First-principles data

Pnma SrZrO₃(101) on Fm3̄m Pd(100); r²SCAN+rVV10 (remark: this method missed its lab check); static permittivity of the film's bulk crystal along the normal: 32.9; electronic permittivity of the film's bulk crystal along the normal: 4.27
InAs with an a-Si₀.₈Hf₀.₂O₂ overlayer; r²SCAN with hybrid band edges (remark: a learned potential made the glass; this method failed its lab check); electron barrier: 4.952 eV; hole barrier: 3.768 eV
W(110)–Ti-terminated Ti₃AlC₂(0001) interface; r²SCAN+rVV10; work of separation: 5.12 J/m²; work of adhesion (at most twice the metal's surface energy): 5.12 J/m²; contact angle: 72 degrees; spacing: 2.46 Å
GaP₀.₅₆₂₅Sb₀.₄₃₇₅/GaAs interface, pseudomorphic on GaAs(001); HSE06 with spin–orbit coupling; electron barrier from the first layer into the second: -0.357 eV; hole barrier from the first layer into the second: 0.317 eV; calculated first layer's gap: 1.343 eV; calculated second layer's gap: 1.304 eV